First-principles data

rhombohedral Cs2ClBr (space group R-3m)
functional: r2SCAN+SOC
calculated min. direct gap: 4.842 eV

orthorhombic Hf2ZrSnO8 (space group Pmmm), Nb at the Hf position (site 1 of 2), 1 out of 4
functional: r2SCAN
net spin magnetisation per cell: 0.925 μ_B
largest atomic spin magnetic moment: 0.712 μ_B

alpha-SnO, neutral Sn interstitial, oxygen-rich, 32 atoms/cell
functional: LDA
E_form: 6.83 eV

MgAl2, (0001)-cut slab, roughly 7 Å in thickness, corresponding to a {111} face of the cubic parent
functional: PBE
calculated energy band gap: 0.00 eV